gaseous Hf(CH3)2Cp2 was studied in PBE0-D3(BJ), where its shortest Hf-C distance (centre to ligand) equals 2.248 Å, its longest Hf-C distance (centre to ligand) equals 2.53 Å, its intrinsic atomic orbital charge on the central Hf equals 1.31 e and its Bader charge on the central Hf equals 2.19 e.
gaseous HfCp2H2 was studied in PBE0-D3(BJ), where its shortest Hf-C distance (centre to ligand) equals 2.453 Å, its longest Hf-C distance (centre to ligand) equals 2.501 Å, its Hf-H distance (centre to ligand) equals 1.843 Å, its intrinsic atomic orbital charge on the central Hf equals 1.06 e and its Bader charge on the central Hf equals 2.10 e.
Within ωB97X-D3(BJ), gaseous HfCp2Br2 (name: dibromobis(cyclopentadienyl)hafnium) is found to have a shortest Hf-C distance (center to ligand) of 2.477 Å, a longest Hf-C distance (center to ligand) of 2.519 Å, a Hf-Br distance (center to ligand) of 2.559 Å, a Br-Hf-Br angle of 98 degrees, a smallest Br-Hf-Cp angle of 106 degrees and a largest Br-Hf-Cp angle of 107 degrees.
gaseous HfCp2F2⁻ (doublet, anion of: bis(cyclopentadienyl)difluorohafnium) was studied in ωB97X-D3(BJ) (remark: more diffuse functions might bind the anion more; the ion is at best metastable), where its shortest Hf-C distance (center to ligand) equals 2.445 Å, its longest Hf-C distance (center to ligand) equals 2.538 Å, its Hf-F distance (center to ligand) equals 2.039 Å, its Cp-Hf-Cp angle equals 134 degrees, its Cp-Hf-F angle equals 107 degrees and its F-Hf-F angle equals 85 degrees.
gaseous HfCpCl⁻ (doublet, anion of: chloro(cyclopentadienyl)hafnium) was studied in ωB97X-D3(BJ), where its shortest Hf-C distance (center to ligand) equals 2.459 Å, its longest Hf-C distance (center to ligand) equals 2.580 Å, its Hf-Cl distance equals 2.404 Å and its Cl-Hf-Cp angle equals 178 degrees.